DFT results

| Crystal | Theory | Remark | Result |
|---|---|---|---|
| CaMg2N2(10-11) with a CdCN2(01-12) overlayer | r²SCAN+rVV10 | - | work of separation 0.96 J/m²; shortest distance across 2.17 Å; interface dipole 0.58 eV |
| I4/mcm Zr2Ni(101) on P4/mmm TaRu(110) | r²SCAN+rVV10 | - | work of separation 4.54 J/m²; shortest distance across 2.53 Å; contact potential -1.20 eV |
| film of PdSi on ZnO(10-10) | r²SCAN with HSE06 band edges | this method failed its lab check | electron barrier -0.06 eV; hole barrier 2.55 eV |
| Cmc21 MoP2(010) on Fm-3m NaF(100) | r²SCAN+rVV10 | - | shortest distance across 3.07 Å; interface dipole 0.40 eV |
| amorphous Si0.6Zr0.4O2 on 4H-SiC | r²SCAN | a learned potential made the glass | insulator density 3.211 g/cm³; insulator's optical permittivity 2.837 |
| a-HfO2 with a largely disordered Lu metal gate, interfacial oxygen 2 nm⁻² | r²SCAN | a learned potential made the glass; this method failed its lab check | effective work function 3.378 eV |
| GaSe on ZrNBr | r²SCAN+rVV10 with HSE06 band edges | this method failed a lab check: barrier for holes | hole barrier from the lower sheet into the upper -0.674 eV |
| Fm-3m YSb(100) on P-1 HfZrO4(110) [baddeleyite (110)] | r²SCAN+rVV10 | - | shortest distance across 2.24 Å; interface dipole 1.33 eV |
| InSe(0001) (P63/mmc)/BeSe(110) interface | r²SCAN+rVV10 with HSE06 band edges | - | valence offset (film less substrate) 0.67 eV; conduction offset (film less substrate) -1.55 eV |
| a-HfO2 with a crystalline VWN2 metal gate, interfacial oxygen 2 nm⁻² | r²SCAN with HSE06 band edges | a learned potential made the glass; doubtful | hole barrier 3.70 eV |
| I4/mcm KN3(112) on I41/amd TiO2(112) | r²SCAN+rVV10 | - | work of separation 0.64 J/m²; shortest distance across 2.17 Å; interface dipole -2.38 eV |
| film of LaZn on InAlAs2(110) | r²SCAN | - | interface energy -1.76 J/m² |